First-principles data

r²SCAN gives Ta3Ca2Li2O10 in I4/mmm a density of 6.48 g/cm³, an energy above competing phases of 53 meV/atom, a cohesive energy of 6.54 eV/atom and a states at Fermi level of 0.15 per eV per atom. GGA-PBE predicts that C15b Be5Au has a shear modulus of 120 GPa and a Young's modulus of 279 GPa. r²SCAN+U fit to orders, mean field predicts that CrFe3O6 in R-3 (transition: Curie) has a mean-field Curie temperature by the fit to orders of 868 K. r²SCAN+U+rVV10 predicts that Cs2MnF5 in C2 (remark: the magnetic order is undecided) has a magnetic moment of 0.5 μB per atom. r²SCAN gives Al4MoTi4 in I4/mmm a magnetic moment of 0.0 μB per atom. r²SCAN gives ReMnLi2O6 in R-3 a calculated band gap of 0.4 eV. GGA-PBE gives chromium(II) chloride in I4/mmm a formation energy of -0.9 eV per atom. Experiment gives CrCl2 (orthorhombic, Pnnm) a formation enthalpy of -395.4 kJ/mol, or -1.366 eV/atom (298 K). DD-r²SCANH with spin-orbit coupling gives NaLi2AsO4 in Pmn21 an excess of the least direct gap over the band gap by DD-r2SCANH of 0.14 eV. r²SCAN gives Hg2YNaS4 in C2/m a calculated least direct gap of 2.44 eV. r²SCAN+rVV10 gives Ca3SnI8 in R-3m a formation energy of -1.5 eV per atom. r²SCAN predicts that Pd2Ho2SbTe in P-4m2 has a formation energy of -1.1 eV per atom. r²SCAN+U gives KNiMoF6 in F-43m a formation energy of -2.7 eV per atom. HSE06+D3 gives BiLaOSe2 in R-3m a magnetic moment of 0.0 μB per atom. r²SCAN gives V2Cs6Br5F7 in P4/mmm (bands: r2scan) a width W of the frontier d bands of 1.22 eV, a strongest hopping in the frontier d bands of 0.193 eV and a spread of the frontier d orbitals' levels of 0.17 eV. GGA-PBE gives FeSiS in P21/c a bulk modulus of 150 GPa. r²SCAN with independent particles and HSE06's gap, where absorption reaches 1 per μm gives MoKCs2F6 in Fm-3m (gap: HSE06, wavelength: 589, thickness: 500) (remark: by direct transitions alone, 0.11 eV above the indirect gap) a photon energy at which absorption reaches 1 per μm of 4.51 eV. r²SCAN gives Fe2Na4K3S6 in C2/m a largest atomic moment of 3.55 μB, a magnetisation of 0.00 T and a lead of parallel spins over the best other order of -5 meV per magnetic atom. r²SCAN+rVV10 gives Rh2AgY3Te4 in I-42d a density of 7.79 g/cm³ and a cohesive energy of 4.90 eV/atom. r²SCAN gives EuRhSi3 in I4mm a bulk modulus of 114 GPa. GGA-PBE gives Be2CaGeSi in P4/nmm a density of 3.45 g/cm³, an energy above competing phases of 5 meV/atom, a cohesive energy of 3.79 eV/atom and a states at Fermi level of 0.17 per eV per atom. r²SCAN+rVV10 predicts that Rb3AgI4 in P-421c has a formation energy of -1.3 eV per atom. r²SCAN gives Li2Ni4TiO8 in P-1 a formation energy of -1.8 eV per atom. r²SCAN gives potassium tin iodide in R-3 a magnetic moment of 0.0 μB per atom. r²SCAN predicts that CuLiS in P6_3mc has a density of 4.16 g/cm³ and a cohesive energy of 3.62 eV/atom.